{"formula": "Sc₃Sb₂S", "sg": "P3̄m1", "xc": "DFT-r2SCAN", "density of states within about 0.4 eV of the Fermi level [states/eV per atom]": 0.346}